Calculated properties

Fe2Ni8Rh (C2/m, no. 12) by r2SCAN meta-GGA -> magnetic polarization J 1.20 T, spin polarization at E_F -68 %
Cu3Ga7Se12 (Cm) by r2SCAN meta-GGA -> mean Cu Bader volume 15.1 Å3, mean Ga Bader volume 15.0 Å3, mean Se Bader volume 30.6 Å3
CoFeS4 (P21/c) by r2SCAN meta-GGA -> atomic volume 14 Å³ per atom
CaCr2HfO6 (R3) by HSE06 hybrid DFT -> size of the largest magnetic moment inside any chromium atomic sphere 2.46 μ_B
Cr7(PO4)6 (P-1) by HSE06 hybrid DFT -> calculated E_g 2.1 eV
La2Y3Sn4 (P21/c, no. 14) by r2SCAN meta-GGA -> calculated band gap with SOC 0.00 eV
Pb2HgF6 (Immm) by r2SCAN meta-GGA -> atomic volume 16 Å³ per atom
C14H8CdN4O4 (P21/c, no. 14) by r2SCAN+rVV10 -> C–H nearest-neighbor distance 1.08 Å, C–O nearest-neighbor distance 1.25 Å, C–N nearest-neighbor distance 1.32 Å, C–C nearest-neighbor distance 1.36 Å, Cd–O nearest-neighbor distance 2.28 Å
CoCr(BO3)2 (R-3, no. 148) by HSE06 hybrid DFT -> calculated lowest direct bandgap 3.57 eV
Na2PbNpCl8 (P2/m, no. 10) by r2SCAN+U -> magnitude of the Np spin magnetic moment with spin-orbit coupling 2.73 μ_B, total spin magnetic moment with spin-orbit coupling 2.87 μB per formula unit
YMg3Ni (P21/m) by r2SCAN meta-GGA -> ΔE_f -0.2 eV atom⁻¹
La4GeAs2 (I-42d, no. 122) by r2SCAN+rVV10 (remark: metallic, and in good metals electrons carry most of the heat) -> Pugh's ductility index (B/G) 2.09, v_l 3.97 km/s, transverse elastic wave velocity v_t 2.15 km/s, average acoustic velocity 2.40 km/s, Debye temp. 235 K, minimum lattice thermal conductivity 0.50 W/(m K)